crystal; space group; system; method; surface formation energy [J/m2]
WOF₃(0 0 1) slab; P2₁2₁2₁, no. 19; outermost layer a half layer of F, subsurface W; r2SCAN+U; 0.3
FeCr₂S₄(1 0 0) slab; C2/m, no. 12; outermost layer Cr, subsurface 2 S; r²SCAN; 0.7
KPrSiS4; P21; (001) surface, ending in K over S; r2SCAN+rVV10; 0.3
YCoIn₅(1 0 0) slab; P4/mmm, no. 123; outermost layer a half layer of In, subsurface YCoIn₂; r²SCAN; 1.0
Zr₂Cu(0 0 1) slab; I4/mmm, no. 139; outermost layer a half layer of Cu, subsurface Zr; r²SCAN; 1.8
La₃Pt₄Ga₄(0 1 1) slab; Immm, no. 71; outermost layer LaGa, subsurface Pt; r²SCAN; 1.0
YAM (Y₄Al₂O₉); -; (2 0 -1) surface, outermost layer Y₄Al₂O₉, subsurface Y₄Al₂O₉; r²SCAN; 1.4
Zn2InGa2; I4/mmm; (101) surface, ending in half a plane of In over Ga; r²SCAN; 0.7